DFT results

crystal & case & method & remark & segregation energy from its most stable site in bulk Cu (negative if bound) (most stable site) [eV] \\
\hline
P at the Σ11 (113)[1$\bar{1}$0] STGB of Cu (fcc) & 1.18 solute atoms per nm² & r²SCAN & this method missed its lab check & -0.25 \\